Within r2SCAN meta-GGA, tetragonal CaRuNiSi₂ (I-4m2) is found to have an average DOS within approximately ±0.2 eV of the Fermi level of 0.338 states/eV per atom, an unscreened plasma energy averaged over polarisation directions of 4.310 eV, an ab-plane unscreened plasma frequency of 4.016 eV, a Drude plasma frequency for light polarized along c of 4.845 eV, a ρ × λ (directional average) of 15.96 10⁻¹⁶ Ω m² and a (ρλ)_ab of 17.54 10⁻¹⁶ Ω m².